First-principles data

At the TM level, ScAgTe2 (space group P-421m) shows a V/N of 25.7 Å³ per atom.
At the r²SCAN level, SrGa$_3$Al$_4$ (space group No. 123) shows a V/N of 20.1 Å³ per atom.